First-principles data

We ran ωB97M-V//r2SCAN+rVV10 on AlEt3 adsorbed on Si(100)-(2×1), with one Cl on each dimer atom (coverage 0.85 per nm², reacted: split into AlC4H10Cl (with Cl from the surface, unbound) and C2H5 (on Si), 1 Al-C bond opened) (remark: not checked against measurements; counts from the monomer, though the vapour can be largely dimers; other products may be lower) and found that its reaction energy for chemisorption from the gas, with reaction at the surface (negative = exothermic) is -1.81 eV.

We ran rev-vdW-DF2//r2SCAN+rVV10 on atomic O adsorbed on α-cristobalite SiO2(101) with 4.9 OCH3 per nm² (coverage 0.61 per nm², reacted: OH (with H from the surface, on C)) (remark: not checked against measurements) and found that its reaction energy for chemisorption from the gas, with reaction at the surface (negative = exothermic) is -5.09 eV and its reactive adsorption energy (against half a free O2 molecule) is -2.01 eV.

When Ta(NMe2)5 adsorbed on hydroxylated monoclinic HfO2(-111), with 2.3 terminal OH and 2.3 bridging OH per nm² (coverage 0.76 per nm², reacted: TaC10H31N5 (with H from the surface, on Hf and O)) is calculated with RPBE-D3//r2SCAN+rVV10 (remark: not checked against measurements; other products may be lower), the reaction energy for chemisorption from the gas, with reaction at the surface (negative = exothermic) is -2.07 eV.